Simulation summary

Calculations on SrCaSSe (R3m) with r2SCAN yield a ΔHf of -2.4 eV/atom.

Calculations on Mn6NiBi2 (P-62m) with PBEsol (remark: not the ground state) yield a theoretical density of 9.162 g/cm³, a mean nearest-neighbor separation of 2.499 angstrom, an a-axis lattice constant of 6.987 angstrom, a c-axis length of 3.456 angstrom and an average distance from the Mn site to its first coordination shell of 2.891 angstrom.

With HSE06, we obtain for CoCrSb (Pnma) (remark: doubtful: it relaxed to a cell whose proportions differ from the given one's by over 8%) a magnetization M of 0.7 μ_B/atom.

With PBEsol, we obtain for BaMoS4 (I41/a) a volume of 27 Å3/atom.

Calculations on Zr5NbSi4 (P4/m) with PET-OMAD-S (machine-learned potential) yield a bulk modulus B of 129 GPa.

Calculations on C5FeO5 (C2/c) (at 2 GPa) with mTASK yield an electron effective mass of 3.74 m_e.

With WC, we obtain for Os2Co3Ge (P-3m1) (at the lattice parameters of Fe2Co3Ge) a magnetization M of 0.0 μ_B/atom.

Calculations on MnCo3Ni2 (Amm2) with PET-OMat-S (machine-learned potential) yield a volume of 11 Å3/atom.